Within r2SCAN+rVV10, In-site Bi (BiIn) in zinc blende indium(III) antimonide is found to have a Bader charge of the Bi atom in charge state +1 of 0.31 e. Within transition-state theory on rev-vdW-DF2 with r2SCAN+rVV10's prefactor, an isolated Pb adatom on a 1T-HfS2 monolayer (remark: the same calculation in r2SCAN+rVV10 missed its lab check on barriers) is found to have a per-path rate constant for hopping in the lowest-barrier direction at 25 °C of 2.8e+06 s⁻¹, a per-path rate constant for hopping in the lowest-barrier direction at 100 °C of 4.5e+07 s⁻¹, a per-path rate constant for hopping in the lowest-barrier direction at 250 °C of 1.1e+09 s⁻¹ and a per-path rate constant for hopping in the lowest-barrier direction at 400 °C of 6.1e+09 s⁻¹. The N-vacancy pair (N_i–V_Ta) in tantalum metal [No. 229] was studied in DFT (r2SCAN) (remark: not checked against measurements), where its relative formation energy of N (most stable site = 0) equals 2.80 eV. Within r2SCAN-D4/SMD//B3LYP-D4, Si-Ge bond breaking by H2O, with assistance from NH3, in the water-solvated Si(GeH3)3-GeH3 cluster model of SiGe (with 3 extra explicit water molecules and 1 M etchant, via an associative route) (remark: this method missed its lab check) is found to have a ΔG of the product complex vs. separated reactants (25 °C) of -15.5 kJ/mol. A Zn atom (bonded to 4 O; 2.86 Å from the defect) at interstitial H (charge -1; as H on metal; nearest metals In at 1.9 Å, In at 2.2 Å, Ga at 2.8 Å, Zn at 2.9 Å and In at 2.9 Å) in non-crystalline In–Ga–Zn oxide with [In]:[Ga]:[Zn] = 3:1:1 was studied in LAK on r2SCAN geometries (remark: such values missed their lab check; a learned potential made the glass; usually not the lowest form at this charge), where its ⁶⁷Zn quadrupole coupling C_Q (eQV_zz/h) equals -16.3 MHz. A Ga atom (neighbours O at 1.77, 1.83, 1.85 and 2.10 Å; nearest metal Ga at 2.79 Å; 2.94 Å from the defect) at an O vacancy (charge +2; the missing O was bonded to 3 Ga; nearest metals Ga at 2.3 Å, Ga at 2.3 Å, Ga at 2.9 Å, Zn at 3.0 Å and Ga at 3.0 Å) in non-crystalline In–Ga–Zn oxide with [In]:[Ga]:[Zn] = 1:4:1 was studied in r2SCAN ΔSCF (remark: not checked against measurements; a learned potential made the glass; includes a lasting rearrangement of the glass; without the cell's charged background, about 0.2 eV higher per unit of positive charge), where its ΔBE(Ga 2p) relative to the Ga mean in the defect-free film equals 0.46 eV. Within r2SCAN+rVV10, the band of the twist of SiH2 bonded to Ge and Si (mixed with the rock of SiH3 bonded to Si; one mode per cell) at the reacting site after the step Si2H6(g) → Si2H5* + H* (at neighbouring atoms of two dimers in one row (bare Si and bare Ge)) on clean Si(001)-2×1 (2.4 nm² cell) (remark: not checked against measurements; the product may have lower forms) is found to have an infrared intensity per cell for polarization perpendicular to the surface of 1.7 km/mol. Within DFT (r2SCAN), an O atom (bonded to 2 In and 2 Zn at 1.96 to 2.19 Å) in non-crystalline In–Ga–Zn oxide with [In]:[Ga]:[Zn] = 1:1:4 (defect-free, melt-quenched sample 5) (remark: such values missed their lab check; a learned potential made the glass) is found to have a ¹⁷O quadrupolar coupling constant C_Q of -1.78 MHz and a quadrupolar asymmetry of 0.28. An ordered monolayer of the aminosilane C12H29NSi (O-H* + R-SiMe2(NMe2) → O-SiMe2R* + HNMe2, R = octyl) on 4H-polytype SiC(0001) with every topmost Si atom bearing one OH (3.05 molecules per square nanometre, with 1 in the computational cell) was studied in rev-vdW-DF2 (remark: this kind of calculation missed its lab check; on the hexagonally stacked one of this polytype's two terraces), where its film thickness from the topmost atom of the uncoated substrate to the topmost atom of the monolayer, ignoring hydrogen equals 9.2 Å. An O atom (in C12H21O5Ti; bonded to O and C; one of 2 alike) of the adsorbed product of the step O-Ti(C5Me5)(OMe)2* + O3 → O-Ti(OMe)2(C5Me5O3)* (earlier: Ti(C5Me5)(OMe)3 binds at O-H and loses OMe as MeOH) on α-cristobalite SiO2(101) with 4.9 single silanols per nm² (coverage 0.61 per nm²) was studied in r2SCAN ΔSCF on r2SCAN+rVV10 geometries (remark: not checked against measurements; the product may have lower forms), where its oxygen 1s binding energy shift excluding final-state relaxation (measured from O bonded to one neighbouring O in O3 vapour) equals -1.01 eV. Within r2SCAN+rVV10//rev-vdW-DF2, an adlayer of atomic Cl on Al-terminated Ni2Al3(10-11) (1.21 nm² cell) (remark: not checked against measurements; the surface itself rearranges; at best metastable in rev-vdW-DF2; may be far too high, as forms that rebuild the surface were set aside) is found to have a mean formation energy per adsorbate at 12.4 per nm², against Cl2(g) of -2.12 eV. Within PBEsol on rescaled r2SCAN geometries, an isolated 1.28 nm thick (0001) slab of tungsten carbide [No. 187] (9 atomic layers thick, W-terminated top and bottom, top side covered with 6.8 ordered N adatoms per nm², current in the [11-20] direction at 300 K) (remark: not checked against measurements) is found to have a ballistic conductance per unit width of 8.13 G₀/nm, a ballistic conductance per unit area of 0.495 ×10¹⁵ S/m², a per-area ballistic conductance ratio (G/A)/(G/A)_bulk of 1.63, a σ/σ_bulk in the constant relaxation time approximation with τ = τ_bulk of 1.38 and a fraction of the adsorbate-free film's ballistic conductance along the same lattice direction of 1.16. Within r2SCAN+rVV10 on rescaled rev-vdW-DF2 geometries, outward diffusion of S at the Si-terminated hexagonal MoSi2(10-11) surface (1.4 S atoms/nm², from its most stable site up to 2.15 Å deep to that on the surface) (remark: not checked against measurements; a host atom moved far off its site; metastable, as a structure with a displaced host atom lies over 1 eV lower; a lower minimum on the inner side makes the barrier from there higher; the saddle leads to a state with a displaced host atom) is found to have a zero-point-exclusive overall barrier height of 0.11 eV. rutile-phase TiO2 containing 2 Sc in place of Ti and 1 vacant O site per 24 formula units (lowest-energy configuration found, relaxed to zero stress, space group P1, ideal rutile axes with a ≤ b, single domain at 0 K and constant strain) was studied in r2SCAN+rVV10 with PBEsol's Born charges and ε∞ (remark: this method missed its lab check; the cell is polar, so this may be a frozen ferroelectric's response; undoped rutile TiO2 comes out much too soft), where its differential permittivity along c averaged over fields from −1 to +1 MV/cm equals 242, its P(1 MV/cm) − P(0) along c in the stiffer sense equals 19.54 μC/cm2, its electrostatic energy density stored under a c-axis field of 1 MV/cm in the stiffer sense equals 8.14 J/cm³, its induced dipole moment per unit volume at 1 MV/cm along +c or −c, whichever is dielectrically softer equals 23.20 μC/cm2 and its energy storage density at 1 MV/cm in the softer direction along the c axis equals 9.88 J/cm³. the reaction AlH(CH3)2* → Al(CH3)2* + H* on Al/Sc-terminated Al3Sc(111) precovered with 2.5 (MeCp) per nm² (2.03 nm² cell) was studied in RPBE//rev-vdW-DF2 (remark: the surface itself rearranges; the layer rearranges into a higher form than its reference, and a lower one may exist; may include a further rebuilding of the surface), where its barrier height from the adsorbed reactant to the transition state equals 0.12 eV, its activation energy of the reverse reaction from the separately adsorbed products equals 0.29 eV and its saddle-point energy with respect to the gaseous reactant equals 0.17 eV. Within rev-vdW-DF2//r2SCAN+rVV10, the reaction N2H4(g) → NH2* + NH2* (dissociative adsorption; NH2 goes to the In adatom and NH2 to the N rest atom) at an adatom and the nearest rest atom (bare In and bare N) on clean InN(000-1)-2×2 with In adatoms (1.30 nm² cell) (remark: r2SCAN+rVV10 missed its lab check on barriers) is found to have an E_a from the adsorbed state of 1.18 eV, a saddle-point energy relative to the separated reactants of -0.12 eV and a reverse activation energy of 2.01 eV. Within DFT (r2SCAN), one impact of a neutral 50 eV Ar atom on NH2/NH-bearing β-Si3N4(0001) (6.0 and 6.0 per nm² respectively) after 4.0 exchanges per nm² of NH2 for F (incident along the normal, aimed at a point 0.1 Å from the highest Si atom, on a line that passes 0.54 Å from H 0.8 Å above the top and 0.95 Å from N at the top, slab at 0 K, at the moment of the greatest force on the projectile) (remark: not checked against measurements; one trajectory, not a mean) is found to have a potential energy V (zero for the slab at rest with the projectile far away) of 22.80 eV. A Zn atom (bonded to 4 O at 1.94 to 2.07 Å) in indium zinc oxide (amorphous, 5 In per 1 Zn) (defect-free, melt-quenched sample 3) was studied in DFT (r2SCAN) (remark: such values missed their lab check; a learned potential made the glass), where its ⁶⁷Zn quadrupole coupling C_Q (eQV_zz/h) equals -14.0 MHz and its quadrupolar asymmetry equals 0.62. Within rev-vdW-DF2, the band of the skeletal bend at Si bonded to three C and three Ru (mixed with the symmetric Ru-Si stretch of Si bonded to three C and three Ru; Ru-C stretch of CH3 bonded to Ru and Si; one mode per cell) at the reacting site before the step SiMe3* → SiMe2* + Me* (earlier: SiMe3(NMe2) dissociates at its bond to NMe2) on clean (0001) surface of ruthenium (cell area 1.0 nm²) (remark: not checked against measurements) is found to have an infrared intensity per cell for polarization perpendicular to the surface of 4.5 km/mol. The band of the scissor of NH2 bonded to Ga and Hf (mixed with the scissor of NH2 bonded to Ga; one mode per cell) at the reacting site after the step N-H* + HfCl4 → N-HfCl3* + HCl on saturated GaN(10-10) with one Ga–NH2 bond per topmost Ga and one N–H bond per topmost N (cell area 1.0 nm²) was studied in r2SCAN+rVV10 (remark: not checked against measurements; the product may have lower forms), where its infrared intensity per cell for polarization perpendicular to the surface equals 3.0 km/mol. Within DFT-PBEsol, a kink in a densely packed, square-faceted step of type A on the (111) facet of iridium [No. 225] (stepped and kinked (9 7 13) surface, not reconstructed, inter-kink distance = 6.8 Å, terrace width = 9.1 Å, at the Ir site coordinated by 8 atoms within 3.25 Å) is found to have an outward displacement from the bulk position normal to the vicinal surface of -0.11 Å, an average relative bond-length change Δd/d_bulk of -1.4 % and an occupied d-band center relative to the Fermi level of -3.06 eV. Within transition-state theory on RPBE, the isolated Mg adatom on Co(0001) at an A step (square microfacet) (remark: the same calculation in r2SCAN+rVV10 missed its lab check on barriers; the program warned about an electronic state) is found to have a k_edge per path for hopping along the step foot (T = 25 °C) of 2.8e+10 s⁻¹ and a k_edge per path for hopping along the step foot (T = 100 °C) of 7.1e+10 s⁻¹. Within HSE06 on r2SCAN geometries, a Zn atom (bonded to 4 O at 1.90 to 2.05 Å) in gallium zinc oxide (amorphous, 1 Ga per 5 Zn) (defect-free, melt-quenched sample 5) (remark: such values missed their lab check; a learned potential made the glass) is found to have a ⁶⁷Zn quadrupole coupling C_Q (eQV_zz/h) of 25.1 MHz. Within r2SCAN molecular dynamics, one impact of a neutral 25 eV He atom on bare W(100) slab (incident at 90° to the surface plane, undeflected path 1.45 Å from one W and 1.70 Å from a second, both in the topmost layer, target temperature 0 K, depth increasing inward from the highest host atom) (remark: one trajectory, not a mean) is found to have an E_k(slab) after 0.4 fs of 0.00 eV, an E_k(slab) after 2.3 fs of 0.00 eV, an E_k(slab) after 4.1 fs of 0.00 eV, an E_k(slab) after 6 fs of 0.00 eV, an E_k(slab) after 8 fs of 0.00 eV and an E_k(slab) after 10.1 fs of 0.03 eV.